Calculated properties

formula & symmetry & system & functional & remark & result \\
\hline
gaseous PdF(acac) & - & name: (acetylacetonato)fluoropalladium & ωB97X-D3(BJ) & - & Pd–F separation 1.891 angstrom; distance from central Pd to ligand O 1.964 angstrom; smallest fluorine–palladium–oxygen angle 93 °; ∠(F–Pd–O)_max 172 °; O-Pd-O bond angle 95 ° \\
O-doped Σ5 (001) twist grain boundary in fcc Al & - & solute concentration at the boundary of 1 atom/0.80 nm² & r²SCAN & this method missed its lab check & impurity segregation energy at the preferred site with respect to an interstitial position in bulk Al (negative = exothermic) -0.19 eV \\
Ge dangling-bond defect of the Ge_2O≡Ge type near the interface of HfO2 on Ge(001) & - & 0.4 Å into the Ge from interface 2, the lower (001) face of Ge against HfO2, total charge 0, reaction: Ge-H + H′2 → Ge-H′ + HH′ & r2SCAN+rVV10 & one path at one site in one model; an end point may not be fully relaxed; the path dips below its start; not checked against measurements & reactant-state energy measured from the neutral passivated site and a gas-phase H2 molecule at infinite separation 0.44 eV \\
Ti2CN & I41/amd, no. 141 & Fe substituting for Ti, ordered alloy & r²SCAN & not checked against measurements & solution energy of Fe relative to bulk Fe and bulk Ti 4.05 eV \\
ZrO2:Ti (Pca2₁, Ti on 12.5% of cation sites) & - & (111)-oriented film at -2% biaxial strain, single Zr28Ti4O64 special quasirandom structure, lowest unconstrained polarization-switching path found for 32 formula units & r2SCAN+rVV10 & - & volume per cation site at the transition state 32.53 Å³; theoretical Eg (at the transition state) 3.43 eV \\
MgO & - & Ge substituting for Mg, spin state with total moment 1 μB for defect charge +1 and 0 μB for defect charge 0 & HISS & one charge is never the lowest (negative U) & ΔQ (+1/0) 1.67 amu^½ Å; max. atomic displacement, +1/0 0.19 angstrom \\
O vacancy close to the SiO2/Al0.25Ga0.75N interface for the two polar orientations of Al0.25Ga0.75N & - & within amorphous SiO2, 1.0 Å from interface 1 (Al0.25Ga0.75N (0001), metal face, against SiO2) & TASK & one site in one model; the same calculation in HSE06 missed its lab check & (0/-2) charge transition level above the VBM of Al0.25Ga0.75N 3.68 eV \\
bixbyite In2O3 & Ia-3, no. 206 & vanadium substituting for In, charge +1, spin 1/2, on the In site with 6 O at a mean 2.19 Å, about C2 symmetry, nucleus: In with 6 O at 2.13 to 2.26 Å, 3.35 Å from the atom with the most spin, mean of 2 alike & r2SCAN on HSE06 geometries & the sign means little, as η is near 1 & NQCC of ¹¹⁵In 90.5 MHz \\
product complex of the gas-phase abstraction Al(CH3CH(CH3)O)(CH3)2 + CF3 → Al(CH3CH(CH2)O)(CH3)2 + CHF3 & - & multiplicity: doublet & ωB97M-V//ωB97X-D3(BJ) & not checked against measurements & enthalpy relative to the separated reactants at 298 K -41.8 kJ/mol \\
clean Ti(0001) surface & - & C atom (in C5HF4O2; bonded to 2 F and C; one of 2 alike) of reacted hexafluoroacetylacetone (enol) (split into C5HF4O2 (on Ti), 2 × F (on Ti) and H (on Ti)), 0.84 nm⁻² coverage & r2SCAN ΔSCF on r2SCAN+rVV10 geometries & its lab check passed, but had no case like this; other products may be lower & C 1s BE (vs. EF, one-point calibration to experiment) 288.40 eV \\
Ge & - & Bi on a lattice site paired with C on a lattice site, at the measured lattice, charge 0, spin 1/2, about C3v symmetry, nucleus: Ge with 4 Ge at 2.45 Å, 10.5 Å from the atom with the most spin, mean of 3 alike & HSE & the isotropic part lacks core polarization & germanium-73 hyperfine tensor eigenvalue closest to zero -6.21 MHz; intermediate-magnitude principal value of the ⁷³Ge hyperfine tensor -6.28 MHz; ⁷³Ge A-tensor eigenvalue of largest magnitude -7.03 MHz \\
α-cristobalite SiO2(101) slab bearing 4.9 single silanols (≡Si-OH) per square nanometer of surface & - & band of the bend of OH bonded to Si (mixed with the Si-O stretch of OH bonded to Si; motion of the slab's own bonds; 2 modes per cell) at the reacting site before the step O-HfI3* + H → O-HfI2* + HI (earlier: HfI4 binds at O-H and loses I as HI), cell covering 1.6 square nanometres & GGA-PBEsol & not checked against measurements; less sure, as it couples to atoms that were held & infrared band strength per cell for out-of-plane polarisation 73 km/mol \\
gaseous Al(OH2) & - & name: aquaaluminium & binary-encounter-Bethe (BEB) theory on Hartree-Fock orbitals with an ωB97M-V threshold & this method missed its lab check; a structure keeps a stray imaginary mode & σ_max (total electron-impact ionization) 8.56 Å² \\
interstitial O atom near the interface of Al2O3 with Al0.25Ga0.75N(0001) & - & 0.9 Å into the amorphous Al2O3 from interface 1, the Ga face, (0001), of Al0.25Ga0.75N against Al2O3, bonded to 3 Al at charge +1, bonded to 3 Al at charge -2 & HISS & one site in one model; the defect moves or rebonds away from this site; the same calculation in HSE06 missed its lab check & Hubbard U of the defect level, U_eff, with q = -1 as the middle charge state -0.89 eV \\
θ-Al2O3 & C2/m & Hf on Al's site next to a vacancy of Al, charge 0, spin 1, on the Al site with 4 O at a mean 1.77 Å and the Al site with 4 O at a mean 1.77 Å, about Cs symmetry, nucleus: Al with 4 O at 1.74 to 1.79 Å, 1.79 Å from the atom with the most spin, mean of 2 alike & r2SCAN on HSE06 geometries & the ground state is unsure; the isotropic part lacks core polarization & isotropic component of the aluminum-27 hyperfine interaction -13.6 MHz; ²⁷Al dipolar hyperfine coupling b (A∥ = a_iso + 2b) 0.49 MHz \\
hydroxylated m-HfO2(-111) (2.3 terminal OH nm⁻², 2.3 bridging OH nm⁻²) & - & reaction O-SiH(NMe2)2* + H2O → O-SiH(NMe2)(OH)* + HNMe2 (co-reactant's ligand exchange; following O-H* + SiH(NMe2)3 → O-SiH(NMe2)2* + HNMe2; the grafted Si is bonded to one O of the surface), calculated in a cell of 1.31 square nanometers & HSE06-D3(BJ)//r2SCAN+rVV10 & - & theoretical band gap of the thin slab before the reaction step (surface states included) 4.57 eV; vacuum-referenced highest occupied level of the unreacted slab -5.86 eV; position of the initial slab's lowest empty electronic state relative to E_vac -1.28 eV; theoretical thin-slab band gap with surface states for the activated complex 4.93 eV; theoretical E_LUMO − E_HOMO of the thin slab after the step (surface states counted, any volatile product removed) 5.49 eV; slab HOMO energy vs. vacuum after reaction (any gas-phase product removed) -7.03 eV \\